DFT results

Crystal; Symmetry; Case; Method; Remark; Cleavage energy E_cl [J/m²]
trigonal WSSe; P3̄m1, trigonal; atomically thin sheet, N = 3 layers; PET-OMat-S+D3(BJ) (machine-learned potential); -; 0.57
rhombohedral InSbSe₃; R3m, rhombohedral; atomically thin sheet, N = 2 layers; LDA (VWN); doubtful: it includes the strain energy of another functional's geometry; 0.27
orthorhombic ordered W₀.₅Mo₀.₅O₃; Amm2, orthorhombic; atomically thin sheet, 1-layer; rev-vdW-DF2; -; 0.29
hexagonal MoPBr; P6₃mc, hexagonal; atomically thin sheet, N = 2 layers; LDA; -; 0.87
monoclinic aluminium chloride; C2/m, monoclinic; atomically thin sheet, 1-layer; rev-vdW-DF2; -; 0.21
rhombohedral ordered In₀.₅Ga₀.₅S; R3m, rhombohedral; atomically thin sheet, N = 3 layers; PBE+D3(BJ); -; 0.31
monoclinic VSnS₂Se₂; Pm, monoclinic; atomically thin sheet, N = 2 layers; PBE+D3(BJ); -; 0.45
Janus SnSSe; P3m1; sheet, 1 layer; SevenNet-0+D3(BJ) (machine-learned potential); -; 0.32